Simulation summary

Q: What does LAK on r2SCAN geometries give for an O atom (bonded to 2 In and 1 Ga; 3.13 Å from the defect) at an O vacancy (charge +2; the missing O was bonded to 1 In, 1 Ga and 1 Zn; nearest metals Zn at 2.2 Å, Ga at 2.5 Å, In at 2.7 Å, Ga at 3.2 Å and In at 3.4 Å) in a-InGaZnO4 (cooling rate 3 K/ps) (remark: such values missed their lab check; a learned potential made the glass)?
A: The electric quadrupole coupling constant C_Q of the O-17 nucleus is 4.74 MHz.